DFT results

Calculations on the Ga_Al defect (6-fold site) in Cu2Al3 intermetallic (space group P-3m1) (site fraction 1/18) with GGA-PBEsol yield a density of states within about 0.4 eV of the Fermi level of 0.270 states/eV per atom.
With AK13, we obtain for Ga2Zn2N2SO (space group Pm) an electron effective mass of 0.22 m_e.
With GGA-PBEsol, we obtain for the C_B defect (3-fold site) in TaMn2B4 (tantalum manganese boride) (space group Immm) (site fraction 1/20) a lattice constant a of 3.007 Å, a lattice constant b of 3.120 Å, a lattice constant c of 12.73 Å, a mean distance from the doped site to its 3 nearest neighbours of 1.792 Å and a change in volume per atom of -0.561 %.
Calculations on the (010) surface of Ca6AuZn5 intermetallic (space group Cmmm) (15.3-Å-thick slab) with HSE06 yield a density of states within about 0.2 eV of the Fermi level of 0.600 states/eV per atom.
Calculations on Mg3IrCu intermetallic (space group Cmcm) with PET-OMat-S (machine-learned potential) (remark: without LO-TO splitting) yield a highest zone-center phonon of 307 cm-1.
Calculations on NaYSSe (space group R3m) with LDA yield a hole mass (harmonic mean over directions) of 0.496 m_e.
With HSE06, we obtain for Na2HOBr (010) (space group P21/m) (5.6-Å-thick slab) a surface energy of 0.33 J/m2.
Calculations on the neutral V_Sn defect in NbPt6Sn intermetallic (space group P4/mmm) (32-site supercell) with r²SCAN yield a density of states within about 0.4 eV of the Fermi level of 0.441 states/eV per atom.